Calculated properties

Calculations on a free-standing (001) slab of polar orthorhombic (Pca21) Hf0.5Zr0.5O2 with 8 cation layers (polar along c, Hf and Zr ordered in alternate layers, positive face with 2 adsorbed H2O minus 1 H⁺, negative face with 2 adsorbed H2O plus 1 H⁺, all per 26 Å²) with r2SCAN+rVV10 (remark: not checked against measurements) yield a bulk-normalized polar displacement at the slab center (component along the bulk polarization) of 108 %, a magnitude of the in-plane cation–anion polar displacement at the film center of 0.004 Å and a relative cation–anion displacement at the centre of the film (positive for cations shifted towards the positive surface) of 0.311 Å.
Calculations on a free-standing (101) slab of polar orthorhombic (Pca21) HfO2 with 8 cation layers (polarization along c, 1 NH2⁻ adsorbed on the positive surface and 1 H⁺ on the negative surface per 36 Å² cell) with r2SCAN+rVV10 (remark: not checked against measurements) yield a bulk-normalized polar displacement at the slab center (component along the bulk polarization) of 109 %, a magnitude of the in-plane cation–anion polar displacement at the film center of 0.213 Å and a relative cation–anion displacement at the centre of the film (positive for cations shifted towards the positive surface) of 0.231 Å.